First-principles data

At the DFT-LDA level, BiSbSe₂Te [P2/m] shows a formation enthalpy of -0.26 eV atom⁻¹. At the PET-OMAD-S (machine-learned potential) level, Ga3AlSbAs3 [Cm] shows a formation enthalpy of -0.27 eV atom⁻¹. According to WC, LaFeAl₂O₆ (lanthanum iron aluminum oxide) [I-42m] (remark: not the ground state; doubtful: it includes the strain energy of another functional's geometry) has a formation enthalpy of -2.80 eV atom⁻¹. According to vdW-DF-cx, TaNbSe₅ (tantalum niobium selenide) [Cmcm] has a formation enthalpy of -0.14 eV atom⁻¹. At the MACE-MPA-0+D3(BJ) (machine-learned potential) level, ZnIn₆SiN₈ [Pm] shows a formation enthalpy of -0.16 eV atom⁻¹. At the DFT (r2SCAN) level, AuPdSi₂ (gold palladium silicide) [Cmcm] (remark: doubtful: it includes the strain energy of another functional's geometry) shows a formation enthalpy of -0.02 eV atom⁻¹. At the DFT (PBEsol) level, ordered CsSnCl₁.₅Br₁.₅ [P-4m2] shows a formation enthalpy of -1.42 eV atom⁻¹. At the DFT (PBE) level, Y2Sc2BN5 [I4/mmm] shows a formation enthalpy of -1.15 eV atom⁻¹.